Simulation summary

Calculations on ordered Cd0.5Mg0.5O (#123) with DFT (LDA) yield a volume per atom of 11.1 Å3/atom.
Calculations on chalcopyrite ZnSnSb2 ((110) plane strained biaxially by -0.75%) with optB88-vdW yield a volume per atom of 32.2 Å3/atom.